Simulation summary

We ran PET-MAD-S 1.6 (machine-learned potential) on Pb₂Zn₂SnSe₅ in R3m (remark: doubtful: it relaxed to a cell whose proportions differ from the given one's by over 8%) and found that its ΔE_f is -0.55 eV atom⁻¹.
We ran r2SCAN on Ti₃Ru₄Ni₂Al₃ in P3̄m1 (ordered, space group P3̄m1, 67% unlike pairs) and found that its ΔE_f is -0.81 eV atom⁻¹.
We ran LDA on Pt₂Ga in P6₃/mmc and found that its ΔE_f is -0.51 eV atom⁻¹.
When VNi₃ in P6₃/mmc is calculated with r2SCAN, the ΔE_f is -0.20 eV atom⁻¹.
We ran r2SCAN+D3(BJ) on CaZnGe in P6₃/mmc (remark: doubtful: it includes the strain energy of another functional's geometry) and found that its ΔE_f is -0.63 eV atom⁻¹.
When C₂H₈CdI₂N₄Te₂ in P2₁/c is calculated with r2SCAN+rVV10 (remark: doubtful: it includes the strain energy of another functional's geometry), the ΔE_f is -0.30 eV atom⁻¹.
We ran PBEsol on BaSP₂O₈ in C2/m and found that its ΔE_f is -1.98 eV atom⁻¹.
We ran PBEsol on Cd₅SnS₅Se in Pm and found that its ΔE_f is -0.53 eV atom⁻¹.
We ran HSE06 on Ba₂BiI in R3̄m and found that its ΔE_f is -1.56 eV atom⁻¹.
We ran rVV10 on C₆H₈I₄Hg₂N₂ in P1̄ and found that its ΔE_f is -0.24 eV atom⁻¹.
When Co₂Cu₅ in R3̄m is calculated with r2SCAN, the ΔE_f is 0.03 eV atom⁻¹.
When Ge₂C₃ in Imma is calculated with optB88-vdW (remark: doubtful: it includes the strain energy of another functional's geometry), the ΔE_f is 0.65 eV atom⁻¹.
When Nb₃TeCl₇ in P3m1 is calculated with r2SCAN+rVV10 (remark: doubtful: it includes the strain energy of another functional's geometry), the ΔE_f is -1.52 eV atom⁻¹.
We ran PET-OMat-S (machine-learned potential) on WSi2 in Pnma and found that its ΔE_f is -0.29 eV atom⁻¹. In the lab, WSi2 (I4/mmm) shows a formation enthalpy of -91.8 kJ/mol.
When C₁₂H₈AgN₅O₃ in C2 is calculated with LDA (remark: doubtful: it includes the strain energy of another functional's geometry), the ΔE_f is 0.01 eV atom⁻¹.
We ran r2SCAN on ZnWSe₄ in P2/c (remark: doubtful: it includes the strain energy of another functional's geometry) and found that its ΔE_f is -0.27 eV atom⁻¹.